{"compound": "MgZnAl", "space_group": "Cmcm", "method": "PET-OMAD-S (machine-learned potential)", "K_0 [GPa]": 58}
{"compound": "V4Rh", "space_group": "C2/m", "method": "BEEF-vdW", "remark": "without LO-TO splitting", "highest phonon wavenumber at q = 0 (without LO–TO splitting) [cm⁻¹]": 291}
{"compound": "orthorhombic Cd3S2Te", "space_group": "Cmc2_1, No. 36", "method": "DFT (PBEsol)", "atomic volume [A^3/atom]": 27.5}
{"compound": "monoclinic CdIn2GeSbAs3", "space_group": "Cm, No. 8", "system": "-0.75% strain applied along the [010] axis", "method": "B3LYP+SOC", "calculated electronic band gap [eV]": 0.40}
{"compound": "monoclinic Pb2TiF8", "space_group": "C2/m, No. 12", "method": "rVV10", "remark": "doubtful", "electron band mass [m_0]": 4.53}
{"compound": "hexagonal CaPtBi2", "space_group": "P-6m2, No. 187", "method": "DFT (PBEsol)", "calculated electronic band gap [eV]": 0.00}
{"compound": "tetragonal ScAlN2", "space_group": "I4_1/amd, No. 141", "system": "P = 4 GPa", "method": "DFT (PBEsol)", "volume change [%]": -1.698}
{"compound": "monoclinic Pb3SnSSe3", "space_group": "Cm, No. 8", "method": "DFT (PBEsol)", "heat of formation [eV per atom]": -0.52}